hafnium nitride (Fm-3m), suspended (100)-oriented film, 0.68 nm in thickness,, 3-layer slab by DFT (r2SCAN) (remark: not checked against measurements) -> per-atom excess energy E_exc vs. bulk (0 K) 0.348 eV per atom, excess energy normalized by the nominal surface area at 0 K 1.65 J/m2
ScAl (Pm-3m), suspended (100)-oriented film, 1.18 nm in thickness,, atomic layers: 7, termination: Al on both faces by PBEsol on rescaled r2SCAN geometries (remark: not checked against measurements) -> formation energy per atom relative to the bulk compound at 0 K (chemical potential of excess atoms taken from aluminum metal) 0.251 eV per atom, excess energy per unit nominal surface area at 0 K with metallic aluminum as the reference for surplus atoms 1.26 J/m2
OsAl (Pm-3m), suspended 0.99 nm diameter [110]-oriented nanowire, 24-atom Al12Os12 repeat unit by PBEsol on rescaled r2SCAN geometries (remark: not checked against measurements; partly reconstructed from the ideal cut) -> per-atom excess energy E_exc vs. bulk (0 K) 0.947 eV per atom, excess energy normalized by the nominal surface area at 0 K 2.78 J/m2
Pt2Al3 (P-3m1), suspended 0.44 nm diameter [10-10]-oriented nanowire, 7-atom Al4Pt3 repeat unit by DFT (r2SCAN) (remark: not checked against measurements; partly reconstructed from the ideal cut) -> formation energy per atom relative to the bulk compound at 0 K (chemical potential of excess atoms taken from platinum metal) 1.501 eV per atom, excess energy per unit nominal surface area at 0 K with metallic platinum as the reference for surplus atoms 1.67 J/m2